Simulation summary

r2SCAN ΔSCF on r2SCAN+rVV10 geometries gives a surface Si atom (bonded to 3 Si, and to F of the adsorbate; 0.1 Å below the adsorbate-free surface's top heavy atom) beside reacted XeF2 (split into Xe (with no bond to the surface), F (on Si) and HF (with H from the slab, with no bond to the surface)) on Si(111) with a full monolayer of H, one bound to each top Si atom (adsorbed at a surface density of 0.87 × 10¹⁴ per cm²) (remark: its lab check passed, but had no case like this; other products may be lower) a Si 2p3/2 core-level binding energy (CLBE, from the surface's pre-adsorption vacuum level, aligned to one measured peak) of 105.21 eV, a Si 2p3/2 CLS relative to the substrate component of 1.22 eV, an initial-state term of ΔEB(Si 2p3/2) relative to the substrate line of 0.86 eV and a Si 2p3/2 XPS shift due to final-state effects, measured from the substrate's own peak of 0.36 eV.
r2SCAN ΔSCF on r2SCAN+rVV10 geometries predicts that a surface Si atom (bonded to 3 O, and to Cl of the adsorbate; 1.5 Å below the adsorbate-free surface's top heavy atom) beside reacted SiCl4 (split into Cl3Si (on O) and Cl (on Si)) on dried amorphous SiO2, with strained, exposed Si and 1.4 free OH per nm² (coverage 0.69 per nm²) (remark: its lab check passed, but had no case like this; one small patch, and a learned potential made the glass; the surface is metastable, as it has a lower form; other products may be lower) has a Si 2p3/2 core-level binding energy (CLBE, from the surface's pre-adsorption vacuum level, aligned to one measured peak) of 109.13 eV, a Si 2p3/2 CLS relative to the substrate component of 0.32 eV, an initial-state term of ΔEB(Si 2p3/2) relative to the substrate line of 0.42 eV and a Si 2p3/2 XPS shift due to final-state effects, measured from the substrate's own peak of -0.10 eV.
HSE06 ΔSCF on r2SCAN+rVV10 geometries gives a Si atom (bonded to 3 H and N; one of 3 alike) of intact adsorbed trisilylamine on F-terminated amorphous Al2O3 (7.2 F nm⁻²) (adsorbed at a surface density of 0.90 × 10¹⁴ per cm²) (remark: its lab check passed, but had no case like this; one small patch, and a learned potential made the glass; the surface is metastable, as it has a lower form) a Si 2p3/2 core-level binding energy (CLBE, from the surface's pre-adsorption vacuum level, aligned to one measured peak) of 107.96 eV.
RPBE ΔSCF on r2SCAN+rVV10 geometries predicts that a surface Si atom (bonded to 3 Co and 3 Si, and to C of the adsorbate; 0.1 Å below the adsorbate-free surface's top heavy atom; one of 2 alike) beside intact adsorbed hexafluorobutadiene on pristine CoSi2(111) terminated by a complete Si–Co–Si triple layer (adsorbed at a surface density of 0.91 × 10¹⁴ per cm²) (remark: its lab check passed, but had no case like this; at best metastable, as a reacted form is lower) has a BE(Si 2p3/2) relative to the Fermi edge with single-line experimental calibration of 99.11 eV and a Si 2p3/2 CLS relative to the substrate component of -0.38 eV.
r2SCAN ΔSCF on r2SCAN+rVV10 geometries gives a Si atom (in C6H15O3Si; bonded to 3 O, and to O of the surface) of reacted Si(OEt)4 (split into C6H15O3Si (on O and Zn) and C2H5O (on Zn)) on bare, unpassivated amorphous InGaZnO4 (adsorbed at a surface density of 0.86 × 10¹⁴ per cm²) (remark: its lab check passed, but had no case like this; one small patch, and a learned potential made the glass; other products may be lower) a Si 2p3/2 core-level binding energy (CLBE, from the surface's pre-adsorption vacuum level, aligned to one measured peak) of 108.26 eV.
PBEsol ΔSCF on r2SCAN+rVV10 geometries predicts that a Si atom (in C8H11O2Si; bonded to 2 O and C, and to N of the surface) of the adsorbed product of the step N-H* + SiPh(OMe)3 → N-SiPh(OMe)2* + MeOH on β-Si3N4(0001) with 6.0 NH2 and 6.0 NH per nm² (coverage 0.67 per nm²) (remark: its lab check passed, but had no case like this; the product may have lower forms) has a Si 2p3/2 core-level binding energy (CLBE, from the surface's pre-adsorption vacuum level, aligned to one measured peak) of 105.55 eV and a Si 2p3/2 CLS relative to the substrate component of 1.00 eV.
PBEsol ΔSCF on r2SCAN+rVV10 geometries predicts that a surface Si atom (bonded to 4 Ni and Si, and to C of the adsorbate; 0.2 Å above the adsorbate-free surface's top heavy atom) beside intact adsorbed acetone on bare (010) surface of NiSi (space group Pnma, b < a and b < c) (adsorbed at a surface density of 0.89 × 10¹⁴ per cm²) (remark: its lab check passed, but had no case like this; the thin slab distorts; the surface is metastable, as it has a lower form) has a BE(Si 2p3/2) relative to the Fermi edge with single-line experimental calibration of 99.42 eV and a Si 2p3/2 CLS relative to the substrate component of -0.35 eV.
HSE06 ΔSCF on r2SCAN+rVV10 geometries gives a Si atom (bonded to 4 F, and to 2 O of the surface) of intact adsorbed SiF4 on amorphous HfO2 bearing 6.7 OH groups per square nanometer (adsorbed at a surface density of 0.84 × 10¹⁴ per cm²) (remark: its lab check passed, but had no case like this; one small patch, and a learned potential made the glass) a Si 2p3/2 core-level binding energy (CLBE, from the surface's pre-adsorption vacuum level, aligned to one measured peak) of 108.07 eV.